Simulation summary

Sn3S4TeSe (P3m1); PBE (remark: doubtful: it includes the strain energy of another functional's geometry); energy of mixing from Sn3S4Se2 and Sn3S4Te2 in the P3m1 structure 0.100 meV/atom